Formula, Space group, experiment, Method, Remark, Formation energy [eV per atom]
Fe3Pt2Pd3Cu4, "P2/m, monoclinic", -, PET-OMat-S (machine-learned potential), not the ground state, -0.08
PbCl2-type stannous chloride, -, formation enthalpy -333 kJ/mol (298 K), PET-MAD-S 1.6 (machine-learned potential), doubtful: it includes the strain energy of another functional's geometry, -1.15
rutile vanadium dioxide, "P4_2/mnm, tetragonal", formation enthalpy -713 kJ/mol (tetragonal), RPBE, -, -2.17
ordered ZrSi0.875Ge0.125, "C2/m, monoclinic", -, DFT-r2SCAN, doubtful: it includes the strain energy of another functional's geometry, -0.57
SnGeSb4Se8, Cm, -, DFT (LDA), doubtful: it includes the strain energy of another functional's geometry, -0.16
hafnium disulfide, "P6_3mc, hexagonal", -, DFT (LDA), doubtful: it includes the strain energy of another functional's geometry, -1.69
AuBS2, "P3m1, trigonal", -, SevenNet-0 (machine-learned potential), -, 0.08
Sc2InGaS6, R3, -, DFT-PBE, -, -1.17
TeSe, F-43m, -, SevenNet-0 (machine-learned potential), -, 0.19
HgMg5Te6, "Cm, monoclinic", -, WC, doubtful: it includes the strain energy of another functional's geometry, -0.71
Zr3TiO6Te2, "Pm, monoclinic", -, DFT-PBE, -, -2.53
Sn6S5Se, "Amm2, orthorhombic", -, DFT-PBE, doubtful: it includes the strain energy of another functional's geometry, -0.49
MgZrIr6Si4, "P6/mmm, hexagonal", -, PET-OMat-S (machine-learned potential), -, -0.57
Na6ZnSb2, C2/m, -, optB88-vdW, -, -0.32
In5C3N, "P6_3mc, hexagonal", -, DFT-PBE, doubtful: it includes the strain energy of another functional's geometry, 0.84
Ti2AlN3, "C2/m, monoclinic", -, PET-OMat-S (machine-learned potential), -, -1.52
Cs2HgGeBr6, "P4/mmm, tetragonal", -, DFT-PBEsol, -, -1.23
Fe3C2, "Pnma, orthorhombic", -, DFT-PBE, -, 0.12
chromium monosilicide, "Pm-3m, cubic", CrSi (P213): formation enthalpy -15 kcal/mol (298 K), SCAN, doubtful: it includes the strain energy of another functional's geometry, -0.12
HfMoN2, "P4/nmm, tetragonal", -, DFT-PBE, -, -0.95
CuAsTe, "Pnma, orthorhombic", -, SevenNet-l3i5 (machine-learned potential), -, -0.04
YPd2Si2, I4/mmm, -, MACE-MPA-0 (machine-learned potential), -, -0.96
LiRhPdBi, "F-43m, cubic", -, PET-OMAD-S (machine-learned potential), -, -0.32
ordered Si1.5Ge0.5C, "P6_3mc, hexagonal", -, DFT-PBEsol, -, 0.19
ordered Sn0.25Ge0.75Se, "Pm, monoclinic", -, DFT (LDA), doubtful: it includes the strain energy of another functional's geometry, -0.24
Sn3Ge4SeTe6, "Cm, monoclinic", -, PET-MAD-S 1.6 (machine-learned potential), -, -0.15
Na2Mg2CS, "Pmm2, orthorhombic", -, DFT-PBEsol, -, -0.06
LaSn2TaO6, "C2/m, monoclinic", -, DFT-PBE, doubtful: it includes the strain energy of another functional's geometry, -2.26
Sc2AlN3, P-3m1, -, DFT (LDA), -, -2.10
Pb4Bi2PN, Amm2, -, DFT-PBE, -, 0.28
Pt7Au, "Fm-3m, cubic", -, r²SCAN+SOC, -, 0.03
Cd2HgZn3Se6, "P3m1, trigonal", -, MACE-MPA-0+D3(BJ) (machine-learned potential), -, -0.54